Calculated properties

Compound & Symmetry & Method & Result & experimental value \\
\hline
Ba3La4O9 & #146 & DFT-r2SCAN & spontaneous polarisation 9.9 μC/cm²; switching barrier upper bound 1.0 meV/atom; polar well depth upper bound 1.0 meV/atom; ideal switching field upper bound 1.3 MV/cm; non-polar reference's energy above the crystal 1.0 meV/atom & - \\
MoO3 (molybdenum(VI) oxide) & #7 & DFT-r2SCAN & spontaneous polarisation 96.5 μC/cm²; switching barrier upper bound 74.4 meV/atom; polar well depth upper bound -14.7 meV/atom; ideal switching field upper bound 36.2 MV/cm; non-polar reference's energy above the crystal -10.4 meV/atom & - \\
KNbO3 & Amm2 & DFT-r2SCAN & spontaneous polarisation 47.3 μC/cm²; switching barrier upper bound 9.2 meV/atom; polar well depth upper bound 9.2 meV/atom; ideal switching field upper bound 3.7 MV/cm; non-polar reference's energy above the crystal 9.2 meV/atom & spontaneous polarisation = 37 μC/cm² \\
Sc2AlVO6 & #146 & r2SCAN+U & spontaneous polarisation 86.3 μC/cm²; switching barrier upper bound 88.9 meV/atom & - \\
orthorhombic magnesium germanium nitride & - & DFT-r2SCAN & spontaneous polarisation 125 μC/cm²; switching barrier upper bound 196 meV/atom; polar well depth upper bound 196 meV/atom; ideal switching field upper bound 40.5 MV/cm; non-polar reference's energy above the crystal 196 meV/atom & - \\
BiGaO3 & Cm & DFT-r2SCAN & spontaneous polarisation 153 μC/cm²; switching barrier upper bound 190 meV/atom; polar well depth upper bound 190 meV/atom; ideal switching field upper bound 30.7 MV/cm; non-polar reference's energy above the crystal 190 meV/atom & - \\
BaCaMgAsP & #36 & r2SCAN+rVV10 & spontaneous polarisation 16.0 μC/cm²; switching barrier upper bound 49.3 meV/atom; polar well depth upper bound 49.3 meV/atom; ideal switching field upper bound 29.9 MV/cm; non-polar reference's energy above the crystal 49.3 meV/atom & - \\
Li2Ge4O9 & #29 & DFT-r2SCAN & spontaneous polarisation 3.8 μC/cm²; switching barrier upper bound 6.2 meV/atom; polar well depth upper bound 6.2 meV/atom; ideal switching field upper bound 35.9 MV/cm; non-polar reference's energy above the crystal 6.2 meV/atom & - \\
Ca4Bi2O & #139 & r2SCAN+rVV10 & spontaneous polarisation 0.0 μC/cm² & - \\
RbMnPO4 & P21 & r2SCAN+U & spontaneous polarisation 5.8 μC/cm²; switching barrier upper bound 13.5 meV/atom; polar well depth upper bound 7.9 meV/atom; ideal switching field upper bound 57.5 MV/cm; non-polar reference's energy above the crystal 13.5 meV/atom & - \\
AlSbO3 & #19 & r2SCAN+rVV10 & spontaneous polarisation 0.0 μC/cm² & - \\
Zn2InTaN4 & Pmn21 & DFT-r2SCAN & spontaneous polarisation 120 μC/cm²; switching barrier upper bound 142 meV/atom; polar well depth upper bound 142 meV/atom; ideal switching field upper bound 29.0 MV/cm; non-polar reference's energy above the crystal 142 meV/atom & - \\
GeVF4 & #31 & r2SCAN+U & spontaneous polarisation 14.9 μC/cm²; switching barrier upper bound 50.8 meV/atom; polar well depth upper bound 0.4 meV/atom; ideal switching field upper bound 61.1 MV/cm; non-polar reference's energy above the crystal 50.8 meV/atom & - \\
Sr2TiO(PO4)2 & #9 & DFT-r2SCAN & spontaneous polarisation 10.4 μC/cm²; switching barrier upper bound 1.0 meV/atom; polar well depth upper bound 1.0 meV/atom; ideal switching field upper bound 1.9 MV/cm; non-polar reference's energy above the crystal 1.0 meV/atom & - \\
PbReO4Cl & Pmn21 & DFT-r2SCAN & spontaneous polarisation 70.1 μC/cm²; switching barrier upper bound 84.3 meV/atom; polar well depth upper bound 84.3 meV/atom; ideal switching field upper bound 17.9 MV/cm; non-polar reference's energy above the crystal 84.3 meV/atom & - \\
SrCaMgAs2 & #36 & r2SCAN+rVV10 & spontaneous polarisation 17.9 μC/cm²; switching barrier upper bound 55.7 meV/atom; polar well depth upper bound 55.7 meV/atom; ideal switching field upper bound 31.6 MV/cm; non-polar reference's energy above the crystal 55.7 meV/atom & - \\
NH4BePO4 (ammonium beryllium phosphate) & #33 & DFT-r2SCAN & spontaneous polarisation 3.6 μC/cm²; switching barrier upper bound 15.2 meV/atom; polar well depth upper bound 15.2 meV/atom; ideal switching field upper bound 126 MV/cm; non-polar reference's energy above the crystal 15.2 meV/atom & - \\
Na2PtSe2 & #36 & DFT-r2SCAN & spontaneous polarisation 6.0 μC/cm²; switching barrier upper bound 3.6 meV/atom; polar well depth upper bound 3.6 meV/atom; ideal switching field upper bound 6.7 MV/cm; non-polar reference's energy above the crystal 3.6 meV/atom & - \\
Mg2InSbO6 & #146 & DFT-r2SCAN & spontaneous polarisation 74.5 μC/cm²; switching barrier upper bound 104 meV/atom; polar well depth upper bound 53.7 meV/atom; ideal switching field upper bound 70.7 MV/cm; non-polar reference's energy above the crystal 53.7 meV/atom & - \\
BiInO3 (bismuth indate) & #15 & DFT-r2SCAN & spontaneous polarisation 0.0 μC/cm² & - \\
MgZn2WO6 & R3 & DFT-r2SCAN & spontaneous polarisation 57.1 μC/cm²; switching barrier upper bound 9.3 meV/atom; polar well depth upper bound 9.3 meV/atom; ideal switching field upper bound 3.8 MV/cm; non-polar reference's energy above the crystal 9.3 meV/atom & - \\
KNiCl3 (potassium nickel trichloride) & #185 & r2SCAN+U & spontaneous polarisation 1.4 μC/cm²; switching barrier upper bound 0.3 meV/atom; polar well depth upper bound 0.3 meV/atom; non-polar reference's energy above the crystal 0.3 meV/atom & - \\
Ga2AlCrO6 & #146 & r2SCAN+U & spontaneous polarisation 96.3 μC/cm²; switching barrier upper bound 129 meV/atom; polar well depth upper bound 52.9 meV/atom; ideal switching field upper bound 66.8 MV/cm; non-polar reference's energy above the crystal 52.9 meV/atom & - \\
BaCaMgP2 & #36 & r2SCAN+rVV10 & spontaneous polarisation 18.8 μC/cm²; switching barrier upper bound 51.6 meV/atom; polar well depth upper bound 51.6 meV/atom; ideal switching field upper bound 27.2 MV/cm; non-polar reference's energy above the crystal 51.6 meV/atom & - \\